Calculations on a (0001)-oriented layered lithium cobalt oxide surface (without spin polarization) with DFT (r2SCAN) yield an ionization potential (IP) of 2.37 eV. Calculations on MgCu2-type HfMo2 with DFT (PBE) yield a magnetic moment of 0.00 Bohr magnetons per atom. With DFT (PBEsol), we obtain for MAX-phase Ti2GaC a ΔH_f of -0.82 eV/atom. Calculations on fourfold F beside Sn and Mg in polar HfO2 at Δμ(O) = −3 eV with VASP (HSE06 single points, Freysoldt) (remark: Fermi level 2 eV below the conduction edge) yield a formation energy (E_form) of 0.00793 eV.